DFT results

crystal & space group & case & functional & remark & result \\
\hline
titanium nitride & - & lattice fixed to that of ZrN & GGA-PBEsol & without LO-TO splitting & highest Γ-point phonon frequency 269 cm^-1 \\
Mo₆AlPt & Pm3̄, cubic & - & EAM (force field) & - & volume 16.2 Å^3/atom \\
TaNb₃As₂P₂ & Pmm2, orthorhombic & -3.6% biaxial strain in (001), no Poisson relaxation & PET-MAD-S 1.6 (machine-learned potential) & - & strain energy per atom 60.76 meV atom⁻¹; average of the two in-plane principal stresses (tension taken as positive) -17.57 GPa \\
AgCu₃Al & R3m, rhombohedral & - & LAK & - & density of electronic states g(E) within roughly 0.2 eV on either side of the Fermi level 0.281 states/eV per atom \\
CaFe₂HfO₆ & R32, rhombohedral & - & GGA-PBEsol & doubtful & density of electronic states g(E) within roughly 0.2 eV on either side of the Fermi level 0.500 states/eV per atom; spin polarization ratio near the Fermi energy -63.37 % \\
double perovskite MgBa₂TeO₆ & - & - & MACE-MPA-0 (machine-learned potential) & - & shear modulus (VRH average) 62.65 GPa; Young's modulus (Voigt–Reuss–Hill average) 156.6 GPa; second-order elastic constant C11 157.8 GPa; second-order elastic constant C12 77.43 GPa; second-order elastic constant C44 84.38 GPa; νH 0.250 \\
HfS₂O₆ & Pa3̄, cubic & - & MACE-MPA-0 (machine-learned potential) & without LO-TO splitting & highest Γ-point phonon frequency 944 cm^-1 \\
NbWMo₂ & P2/m, monoclinic & (001) in-plane biaxial strain of +2% & GGA-PBE & - & density of electronic states g(E) within roughly 0.2 eV on either side of the Fermi level 0.480 states/eV per atom; mean Fermi velocity ⟨vF⟩ 6.949 10⁵ m/s; strain energy per atom 15.06 meV atom⁻¹; average of the two in-plane principal stresses (tension taken as positive) 7.206 GPa \\
Ge₃Si & P6̄m2, hexagonal & +1.5% axial strain in the [0001] direction & Tersoff (force field) & - & wavenumber of the lowest-lying optical phonon at the Brillouin zone centre (negative if imaginary) 79.26 cm^-1 \\
MgS₂ & R3̄m, rhombohedral & sheared by +3% between the [0001] and [11̄00] axes & GGA-PBE & - & strain energy per atom 1.422 meV atom⁻¹; σ_shear 0.706 GPa \\
ilmenite-type magnesium metastannate & R3̄, rhombohedral & (0001) in-plane biaxial strain of -1.5% & SevenNet-0+D3(BJ) (machine-learned potential) & - & strain energy per atom 5.012 meV atom⁻¹; average of the two in-plane principal stresses (tension taken as positive) -4.720 GPa \\
VNbO₄ & Cmmm, orthorhombic & (010) in-plane biaxial strain of +3% & GGA-PBEsol & - & volume 11.3 Å^3/atom \\